DFT results

Task: estimate the RPBE//r²SCAN+rVV10 result for the etch step (*O)3GeF + HF(g) → (*O)2GeF2 + *OH (HF breaking the Ge-O back bond; Ge in place of the reacting Si atom) on OH-terminated SiO₂(101) (α-cristobalite, single silanols, 4.9 OH nm⁻²) (1.63 nm² slab model) (remark: not checked against measurements).
Answer: adsorption energy E_ads before reaction (negative = exothermic) -0.35 eV, ΔE (separated reactants → product) 0.05 eV and ΔE_rxn (separated reactants → product, best site found) 0.06 eV